First-principles data

mBEEF predicts that the (110) surface of AgCuAl3 (I4mm) (5.9 Å film) (remark: doubtful: it includes the strain energy of another functional's geometry) has a γ_surf of 1.17 J m⁻². HSE06 gives Si substituting for C in Ta2GaC MAX phase (P63/mmc) (1 in 8) a DOS near EF (about ±0.4 eV) of 0.321 states/eV per atom. rev-vdW-DF2 predicts that Cs substituting for Ba in Ba2Pd4CuSn3 (P-4m2) (1 in 8) has a DOS near EF (about ±0.4 eV) of 0.569 states/eV per atom. WC gives a (110) surface slab of CaLaS2 (around 12 Å thick, {100} surface in the parent cubic setting, substitutional Mg on the outermost Ca sites) a work function φ of 2.44 eV. PBEsol predicts that cadmium incorporated on the scandium sublattice (Cd_Sc) in tetragonal ScGeTaO6 (#102) (1 out of 4) has a computed largest spacing between adjacent energy levels near the Fermi level of 2.513 eV and a computed occupied-unoccupied gap of 0.000 eV. r2SCAN+SOC predicts that VIr3 (P63/mmc) has a DOS near EF (about ±0.2 eV) of 0.380 states/eV per atom. AM05 predicts that a neutral missing indium atom (v_In) in rhombohedral InGaP2 (#166) (32-atom cell, chemical potentials of the pure elements) (remark: doubtful: it includes the strain energy of another functional's geometry) has a defect formation energy of 2.09 eV. HSE06 gives magnesium incorporated on the zinc sublattice (Mg_Zn) in triclinic CuZn2P2O8 (#2) (1 out of 4) (remark: doubtful) a computed largest spacing between adjacent energy levels near the Fermi level of 3.983 eV. r2SCAN gives a neutral missing aluminum atom (v_Al) in cubic Fe2GaAl (#225) (32-atom cell, chemical potentials of the pure elements) (remark: doubtful) a defect formation energy of 0.09 eV. r2SCAN predicts that the tetragonal MgNi4As2 (001) surface (#136) (d_slab = 5.5 Å) has a γ_surf of 1.55 J m⁻². HISS predicts that orthorhombic Cd2SnO4 has a computed Eg^dir of 3.073 eV. PBEsol predicts that a neutral interstitial hydrogen atom (H_i) in orthorhombic NbWTi2O8 (#35) (24-atom cell, chemical potentials of the pure elements) has a defect formation energy of 0.49 eV. PBEsol predicts that a (110) film of Cs2In2As2S (about 12 Å thick (on the ordered crystal's own axes)) has a unit cell dimension a of 7.530 Å, a b lattice parameter of 8.125 Å, an average nearest-neighbor distance ⟨dNN⟩ of 2.786 Å and a thickness between the outermost atoms of 11.79 Å. r2SCAN gives monoclinic KNa2H3Cl6 (#12) a conduction-band effective mass of 0.47 mₑ. HSE06 predicts that lead incorporated on the palladium sublattice (Pb_Pd) (site 3 of 3) in trigonal HfPd3Te7Se (#156) (1 out of 9) (remark: doubtful: it includes the strain energy of another functional's geometry) has an energy of substitution of 1.01 eV. r2SCAN predicts that Co substituting for Ni in Ca2Ni6GeC (R-3m) (1 in 24) has an energy of substitution of 0.60 eV. HISS gives trigonal AgCu8In3 (#156) a DOS near EF (about ±0.4 eV) of 0.231 states/eV per atom. SevenNet-l3i5 (machine-learned potential) gives tetragonal SmZn2Al2 (#139) (remark: not the ground state; without LO-TO splitting) a highest-frequency Γ mode without LO–TO splitting of 263 cm⁻¹. r2SCAN gives monoclinic KV5S8 (#12) (remark: doubtful: the average over energy may be far from the value at the Fermi level itself, and can even change the other way) a DOS near EF (about ±0.4 eV) of 0.403 states/eV per atom and a spin polarisation near the Fermi level of 94.53 %. optB88-vdW predicts that tetragonal ScRuC2 (#129) has a DOS near EF (about ±0.4 eV) of 0.505 states/eV per atom. PBEsol predicts that a neutral missing ruthenium atom (v_Ru) in tetragonal RuIrO4 (#109) (24-atom supercell) has a DOS near EF (about ±0.4 eV) of 0.546 states/eV per atom. DD-r2SCANH predicts that nitrogen incorporated on the oxygen sublattice (N_O) (next to 2 Te) in orthorhombic CaTeO4 (#60) (1 out of 32) has a computed largest spacing between adjacent energy levels near the Fermi level of 5.208 eV, a computed occupied-unoccupied gap of 5.208 eV, a total spin magnetic moment of the cell of 1 μB and a largest on-site spin moment of 0.788 μB. HSE06 predicts that the (101) surface of Rb2TeBr4I2 (I4/m) (12.7 Å film) has a computed band-gap energy of 2.64 eV. r2SCAN predicts that a neutral missing selenium atom (v_Se) (next to 2 In and 1 Sn) in triclinic InSnSe3 (#2) (30-atom supercell) has a mean outward relaxation of the nearest neighbours around the defect of 0.373 Å and a maximum displacement of a host atom from its unrelaxed position of 0.874 Å. PBEsol predicts that the orthorhombic FeB4 (001) surface (#58) (d_slab = 7.5 Å) has a work function φ of 5.39 eV. HSE06 predicts that the neutral hydrogen self-interstitial (H_i) in tetragonal FrNaH2 (#129) (32-atom cell, chemical potentials of the pure elements) (remark: doubtful: it includes the strain energy of another functional's geometry) has a defect formation energy of 2.32 eV. HSE06 predicts that the (110) surface of Sc2InAlN4 (P4mm) (8.9 Å film) has an E_vac − E_VBM of 4.39 eV. PBEsol gives tetragonal Rb2SnBr2Cl4 (#139) a formation energy of -1.49 eV atom⁻¹. r2SCAN gives neutral antisite chromium on the aluminum sublattice (Cr_Al) in tetragonal CrPt2Al (#123) (32-atom supercell) a largest on-site spin moment of 3.486 μB. optB88-vdW gives the L12 TaRh3 (111) surface (#221) (d_slab = 17.8 Å) a DOS near EF (about ±0.2 eV) of 0.743 states/eV per atom. PBEsol predicts that titanium incorporated on the vanadium sublattice (Ti_V) in a sheet of PtV2S6 (1 out of 6) has a DOS near EF (about ±0.4 eV) of 0.267 states/eV per atom. LAK gives monoclinic LaBiO2Se (#11) a computed Eg^dir of 3.103 eV.